Computed values

Sr3BaOTe3 (112) (P4/nmm, #129) was studied in r²SCAN (remark: perhaps lowered by a distortion), where its surface formation energy equals 0.43 J/m2.